Crystal; Symmetry; Case; Method; Remark; ω_max(Γ) [cm⁻¹]
VTiC2; P4/mmm, No. 123; -; PET-OMat-S (machine-learned potential); without LO-TO splitting; 672
Al5P4Sb; Imm2, No. 44; -; GFN1-xTB (tight binding); without LO-TO splitting; 431
ScInNP; P3m1, No. 156; +2.25% biaxial strain in (0001), no Poisson relaxation; PET-OMAD-S (machine-learned potential); without LO-TO splitting; 458
TiZrBa2O6; Fm-3m, No. 225; biaxially strained by -0.8% in the (110) plane; DFT (PBEsol); without LO-TO splitting; 792
Hg5Se2Te3; R-3m, No. 166; -; PET-MAD-S 1.6 (machine-learned potential); without LO-TO splitting; 120
Hf2CaBaO6; Fm-3m, No. 225; -; PBEsol+U; without LO-TO splitting; 853
Y2TiAlO6; Fm-3m; -; SevenNet-0 (machine-learned potential); without LO-TO splitting; 810
PbAg2AsI; P3m1, No. 156; -; DFT (PBE); without LO-TO splitting; 179